Simulation summary

| Formula | Space group | Theory | Formation energy per atom [eV/atom] |
|---|---|---|---|
| Rb₂NaFeOF₅ | I4mm, tetragonal | r2SCAN+U | -2.62 |